Crystal, Space group, Case, Theory, Remark, Result
the reaction CH3CHO* → CH3CO* + H* on Al/Ru-terminated RuAl(110), -, -, harmonic transition-state theory on RPBE//rev-vdW-DF2, -, "log10 of the forward rate constant in s⁻¹ (200 °C) 13.0; log10 of the forward rate constant in s⁻¹ (300 °C) 13.0; log10 of the forward rate constant in s⁻¹ (400 °C) 13.0; log10 of the backward rate constant in s⁻¹ (300 °C, per site at unit coverages) 7.2; log10 of the reaction probability per collision from the gas (300 °C) -0.4"
AlAs, -, "hydrogen at an interstitial site next to carbon substituting for arsenic (H_{i}–C_{As}), charge 0, C3v symmetry, local vibrational mode: the 3rd highest of 9, a bend or wag of H across its bond to C, 2-fold degenerate", r2SCAN, -, "harmonic wavenumber 563 cm-1; harmonic wavenumber (64-site cell, one k-point) 564 cm-1; harmonic wavenumber (D in place of the defect's H) 448 cm-1; harmonic wavenumber (¹³C in place of ¹²C at the defect's C) 558 cm-1"
α-quartz SiO2, P3221, "P on Si's site next to interstitial H, net spin 0 μB at charge +2 and 1 μB at charge +1", HISS, it has rearranged away from the named sites; one charge is never the lowest (negative U); the pair isn't bound at some charges; such values missed their lab check, "relaxation energy (charge +2, from the geometry of charge +1) 5.05 eV"
AuAl2, Fm-3m, "free-standing 0.59 nm diameter [100] nanowire, 9 atoms per repeat, as Al6Au3", r2SCAN, "partly reconstructed from the ideal cut; magnetic here, unlike the bulk, perhaps spuriously; another spin state competes", density of states at the Fermi level 0.262 states/(eV atom)
bare Pd(111), -, "surface Pd atom (bonded to 9 Pd, and to As of the adsorbate; level with the adsorbate-free surface's top heavy atom; one of 2 alike) beside reacted AsH3 (split into As (on Pd) and 3 × H (on Pd)), coverage 0.95 per nm²", r2SCAN on r2SCAN+rVV10 geometries, other products may be lower, "Bader charge of Pd (ground state) -0.11 e; Bader charge of Pd (with the core hole, counting its charge) 0.08 e"
gaseous Nb(HCOO)(CH3)3Cl, -, -, ωB97X-D3(BJ), -, dipole moment 2.58 D
amorphous Ga-Zn oxide (Ga:Zn = 1:1), -, "Ga atom (bonded to 6 O; to 5 O without the defect; 3.91 Å from the defect) at an O vacancy (charge +2; the missing O was bonded to 4 Zn; nearest metals Zn at 2.3 Å, Zn at 2.5 Å, Zn at 2.7 Å, Zn at 2.7 Å and Ga at 3.3 Å)", HSE06 on r2SCAN geometries, such values missed their lab check; a learned potential made the glass, quadrupole coupling C_Q of ⁷¹Ga -28.1 MHz
Co/Si-terminated (110) face of CoSi2 with one zirconium atom substituted at a top-layer cobalt site, -, Zr displaced from the lattice site after relaxation, rev-vdW-DF2, this method missed its lab check on pure metals, "substitution energy (Zr taken from solid Zr, Co returned to ferromagnetic solid Co) 0.10 eV; segregation energy (from the like site 3.8 Å deep, negative if this site is favored) -2.05 eV"
ScAl, Pm-3m, -, r2SCAN, not checked against measurements, bulk ballistic conductance per area at 300 K (along [1-10]) 0.387 ×10¹⁵ S/m²
GaN, -, "nitrogen monovacancy next to manganese substituting for gallium (V_{N}–Mn_{Ga}), charge +1, spin 2, about Cs symmetry, nucleus: Ga with 4 N at 1.94 to 1.96 Å, 3.13 Å from the atom with the most spin, mean of 2 alike", HSE06, -, quadrupole coupling eQVzz/h of ⁶⁹Ga 6.84 MHz; field-gradient asymmetry η 0.59; net spin on the atom (in its Voronoi cell) 0.010 electrons; net s spin on the atom (in its PAW sphere) 0.003 electrons; net p spin on the atom (in its PAW sphere) 0.005 electrons; net d spin on the atom (in its PAW sphere) 0.002 electrons
a-InGaZnO (In:Ga:Zn = 1:1:4), -, "O atom (bonded to 1 In and 3 Zn; 3.04 Å from the defect) at an O vacancy with one H 2.9 Å away (charge -1; as H on metal; the missing O was bonded to 4 Zn; the metals nearest to the vacant site are Zn at 1.1 Å, Zn at 1.6 Å, Zn at 2.2 Å, Zn at 3.2 Å and Zn at 3.3 Å)", r2SCAN, "such values missed their lab check; a learned potential made the glass; metals trap two of the electrons, and in HSE06 such forms are almost never as stable as charge +1; includes a lasting rearrangement of the glass", quadrupole coupling C_Q of ¹⁷O 2.63 MHz; field-gradient asymmetry η 0.87
"Co_3 on TiN(111):NH, with NH in all sites of the next N layer", -, "lowest-lying isomer found, unreacted with the support", RPBE, the same calculation in r2SCAN+rVV10 missed its lab check; rests on an intact structure that is metastable against reacting with the surface; an idealized termination, energy per atom relative to the bulk metal 1.29 eV; binding energy per atom against free atoms (positive if bound) 3.07 eV
the aqueous cleavage of the Si-O bond of SiF3-OSi(OH)3 (a cluster model of SiO2) by HF2⁻, -, "2 further explicit waters, etchant at 1 mol/L, associative path", PBE0-D3(BJ)/SMD//B3LYP-D4, this method missed its lab check, "Gibbs energy of the reactant complex relative to the separated reactants (25 °C) -2.3 kJ/mol; Gibbs energy of the first intermediate relative to the separated reactants (adduct, 25 °C) -29.1 kJ/mol; Gibbs energy of the second transition state relative to the separated reactants (Si-F forms and H transfer, 25 °C) 5.3 kJ/mol; Gibbs energy of the second intermediate relative to the separated reactants (adduct, 25 °C) -14.8 kJ/mol; Gibbs energy of the third intermediate relative to the separated reactants (adduct, 25 °C) -31.2 kJ/mol; Gibbs energy of the fourth transition state relative to the separated reactants (Si-O breaks, 25 °C) -17.4 kJ/mol"
m-ZrO2, -, "nitrogen substituting for oxygen next to lanthanum substituting for zirconium (N_{O}–La_{Zr}), charge +3, spin 1/2, on the O site with 3 Zr at a mean 2.09 Å, about C1 symmetry, nucleus: La with 6 O at 2.21 to 2.43 Å and 1 N at 3.00 Å, part of the defect, 3.0 Å from the atom with the most spin", PBEsol on HSE06 geometries, the isotropic part lacks core polarization, isotropic ¹³⁹La hyperfine coupling a -3.44 MHz; axial ¹³⁹La hyperfine coupling b (A∥ = a + 2b) 0.40 MHz
C, Fd-3m, "N on C's site next to O on C's site, charge 0, Cs symmetry, atom: the defect's O, with 2 C as neighbours", r2SCAN, -, "on-site force constant (stiffest axis, with all other atoms held) 43.4 eV/Å²; on-site force constant (middle axis, with all other atoms held) 33.5 eV/Å²; on-site force constant (softest axis, with all other atoms held) 16.5 eV/Å²"
step N2H4* + Cl* → NH2NH* + HCl* on Ru(0001) with a preadsorbed Cl coverage of 5.9 nm⁻², -, cell cross-section 1.02 nm^2, harmonic transition-state theory on r2SCAN+rVV10//rev-vdW-DF2, the same calculation in rev-vdW-DF2 missed its lab check on clean surfaces' barriers, "log10 of the forward rate constant in s⁻¹ (200 °C, per site at unit coverages) -5.7; log10 of the forward rate constant in s⁻¹ (300 °C, per site at unit coverages) -2.4; log10 of the forward rate constant in s⁻¹ (400 °C, per site at unit coverages) 0.0; log10 of the backward rate constant in s⁻¹ (300 °C, per site at unit coverages) 5.8"